Compound  Method  Remark  Result
Ba4As2O(001) covered by radium(100)  r2SCAN+rVV10 with HSE06 band edges  this method failed a lab check: a barrier's change between two metals on one substrate  electron barrier -0.38 eV; hole barrier 1.51 eV
osmium(0001) deposited on polar orthorhombic hafnia-structured zirconia(210)  r2SCAN+rVV10 with HSE06 band edges  -  electron barrier 2.39 eV
CuPd(110) on GeO2(110) (rutile structure)  r2SCAN+rVV10 with HSE06 band edges  -  electron barrier 1.20 eV
erbium antimonide/Ga2AsSb(001) Schottky contact  r2SCAN with HSE06 band edges  this method failed a lab check: a barrier's change between two contacts on one III–V crystal; this method failed a lab check: a barrier's change between two nitrides or other such compounds on Si or Ge; 4f levels left out  electron barrier 0.46 eV; hole barrier -0.05 eV
silicon/Sc0.6Ti0.4O1.7 interface  r2SCAN with hybrid band edges  a learned potential made the glass; this method failed its lab check  electron barrier 0.532 eV; hole barrier 3.584 eV
YPt2 on ZnO(10-10)  r2SCAN with HSE06 band edges  this method failed its lab check  electron barrier -0.19 eV; hole barrier 2.69 eV
4H-SiC/Al0.6Ge0.4O1.7 interface  r2SCAN with hybrid band edges  a learned potential made the glass; this method failed a lab check: barrier for electrons  electron barrier 0.571 eV
Ti2AlN/O-terminated diamond(100) Schottky contact  r2SCAN with HSE06 band edges  this method failed its lab check  electron barrier 3.02 eV; hole barrier 2.28 eV
La3Sn7/gallium antimonide (100) Schottky contact  r2SCAN with HSE06 band edges  this method failed its lab check  electron barrier 0.08 eV; hole barrier 0.46 eV
In on α-Ga2O3(0001)  r2SCAN with HSE06 band edges  this method failed its lab check  electron barrier 1.25 eV; hole barrier 3.37 eV
tantalum(110) deposited on corundum-structured alumina(11−20)  r2SCAN+rVV10 with HSE06 band edges  -  electron barrier 2.93 eV
zirconium nitride chloride monolayer contacted by silver(100)  r2SCAN+rVV10 with HSE06 band edges  this method failed a lab check: a barrier's change between two contacts, against spectra  electron barrier 0.117 eV; hole barrier 2.764 eV